Calculated properties

Q: What does HSE06 on r2SCAN geometries give for a Zn atom (bonded to 4 O; 3.94 Å from the defect) at an O vacancy (charge +2; the missing O was bonded to 2 Ga and 1 Zn; nearest metals Zn at 2.0 Å, Ga at 2.4 Å, Ga at 3.0 Å, Zn at 3.5 Å and In at 3.6 Å) in a-In–Ga–Zn–O with cation ratio In:Ga:Zn = 1:4:1 (remark: such values missed their lab check; a learned potential made the glass)?
A: The electric quadrupole interaction constant C_Q(⁶⁷Zn) is -20.1 MHz.

Q: What does HSE06 give for an Ir-for-Al substitution (IrAl) in α-aluminum(III) oxide (charge +2, spin 1, about C1 symmetry, nucleus: O with 3 Al at 1.88 to 2.04 Å and 1 Ir at 1.95 Å, 1.95 Å from the atom with the most spin) (remark: the sign means little, as η is near 1)?
A: The C_Q(¹⁷O) is -5.45 MHz and the quadrupolar asymmetry parameter η_Q is 0.92.

Q: What does RPBE on r2SCAN geometries give for a lattice Ga atom given an initial recoil energy in gallium mononitride (P6₃mc, no. 186) (wurtzite, PKA bonded to 4 N, 192-atom supercell at 0 K, recoil along [0.78 0.11 -0.89 -1], 52° from the nearest bond direction, impact parameter 1.1 Å to the Ga atom 4.4 Å ahead, single trajectory at 29.7 eV recoil energy) (remark: not checked against measurements)?
A: The max. PE over trajectory frames (perfect lattice taken as zero) is 22.16 eV.

Q: What does r2SCAN+rVV10 give for Pca2₁ Hf₀.₅Zr₀.₅O₂ with Sc on 3.12% and P on 3.12% of the cation sites (zero stress, one Hf₁₅Zr₁₅ScPO₆₄ SQS supercell, best unconstrained minimum-energy path found for switching 32 f.u.) (remark: not checked against measurements)?
A: The ferroelectric switching barrier is 40.2 meV per formula unit.